First-principles data

Within OFR2, TiNb2Mo3 (Cmmm) (remark: doubtful: it includes the strain energy of another functional's geometry) is found to have a heat of formation of -0.10 eV atom⁻¹. WHfS4 (Cmm2) was studied in rev-vdW-DF2, where its heat of formation equals -1.13 eV atom⁻¹. Within optB86b-vdW, Cr6SnGe (P-6m2) ((1,1) superlattice) is found to have a heat of formation of 0.19 eV atom⁻¹. WV2Re2Al (Imm2) ((1,1) superlattice) was studied in MACE-MPA-0 (machine-learned potential), where its heat of formation equals -0.01 eV atom⁻¹. Ti4InPb (C2/m) (2 + 2 superlattice) was studied in DFT-PBEsol, where its heat of formation equals -0.16 eV atom⁻¹. Pd2Pt2NiCu3 (P4mm) (1 + 1 superlattice) was studied in DFT-HSE06 (remark: doubtful: it includes the strain energy of another functional's geometry), where its heat of formation equals -0.21 eV atom⁻¹. Sc3GeS2 (Immm) was studied in revTPSS (remark: doubtful: it includes the strain energy of another functional's geometry), where its heat of formation equals -1.66 eV atom⁻¹. Fe2Co4ZnSi (P4/nmm) ((2,2) superlattice) was studied in DFT-PBEsol, where its heat of formation equals -0.26 eV atom⁻¹. Within DFT-PBEsol, Ti2Rh (I4/mmm) is found to have a heat of formation of -0.63 eV atom⁻¹. Within DFT-r2SCAN, BaAu2Ga2 (P4/nmm) is found to have a heat of formation of -0.63 eV atom⁻¹. Hf2TeSe (Pmc21) was studied in vdW-DF-cx (remark: doubtful: it includes the strain energy of another functional's geometry), where its heat of formation equals -0.85 eV atom⁻¹. Within DFT-r2SCAN, RbScSeS (Pc) ((2,2) superlattice) is found to have a heat of formation of -1.93 eV atom⁻¹. Within RPA@r²SCAN, Ti2CrWMn2 (P4mm) ((1,1) superlattice) is found to have a heat of formation of -0.12 eV atom⁻¹. BaGa3Al (I4mm) was studied in MACE-MPA-0 (machine-learned potential), where its heat of formation equals -0.40 eV atom⁻¹. Pd3CuIn (C2/c) was studied in r²SCAN+SOC (remark: doubtful: it includes the strain energy of another functional's geometry), where its heat of formation equals -0.37 eV atom⁻¹. AlGaTe3 (Pmm2) (2 + 2 superlattice) was studied in DFT-PBEsol, where its heat of formation equals -0.30 eV atom⁻¹. Within DFT-PBEsol, Hf2MnNi2 (Immm) is found to have a heat of formation of -0.32 eV atom⁻¹. Ba3PtPd8 (R-3m) was studied in r²SCAN+SOC (remark: doubtful: it includes the strain energy of another functional's geometry), where its heat of formation equals -0.54 eV atom⁻¹. Within DFT-PBEsol, indium(I) sulfide (Cmcm) is found to have a heat of formation of -0.31 eV atom⁻¹. Mo4IrRhCo2 (P4/nmm) ((2,2) superlattice) was studied in DFT-PBEsol, where its heat of formation equals -0.12 eV atom⁻¹. WMoP2Br2 (P3m1) was studied in rev-vdW-DF2, where its heat of formation equals -0.26 eV atom⁻¹. Cu2As2SeS (Pmc21) ((1,1) superlattice) was studied in DFT-r2SCAN, where its heat of formation equals -0.22 eV atom⁻¹. Within DFT-HSE06, Ti4Cu3Ni3 (Cmme) ((2,2) superlattice) is found to have a heat of formation of -0.21 eV atom⁻¹. La2PdPtGe4 (Amm2) (1 + 1 superlattice) was studied in AM05 (remark: doubtful: it includes the strain energy of another functional's geometry), where its heat of formation equals -0.89 eV atom⁻¹. CrPt (P4/mmm) was studied in MACE-MPA-0 (machine-learned potential), where its heat of formation equals -0.15 eV atom⁻¹. Within MACE-MPA-0 (machine-learned potential), Sr2H2O2ClBr (P3m1) is found to have a heat of formation of -2.23 eV atom⁻¹. Within DFT-HSE06, Sc3ZnN (Pm-3m) (remark: doubtful: it includes the strain energy of another functional's geometry) is found to have a heat of formation of -1.08 eV atom⁻¹. Rb2Al2AsP (P2/c) (2 + 2 superlattice) was studied in DFT-PBEsol, where its heat of formation equals -0.44 eV atom⁻¹. MoWV8 (P4/m) (1 + 1 superlattice) was studied in MS2 (remark: doubtful: it includes the strain energy of another functional's geometry), where its heat of formation equals -0.05 eV atom⁻¹. ZrTaNbMoS8 (Cm) ((1,1) superlattice) was studied in rev-vdW-DF2, where its heat of formation equals -1.19 eV atom⁻¹. TlAgSe (P4/nmm) was studied in MS2, where its heat of formation equals -0.17 eV atom⁻¹. Experimentally, TlAgSe (phase not stated) has a formation enthalpy of -74.3 kJ/mol (298 K, EMF). Within r²SCAN+rVV10, BaAgS2 (Cmcm) is found to have a heat of formation of -1.28 eV atom⁻¹.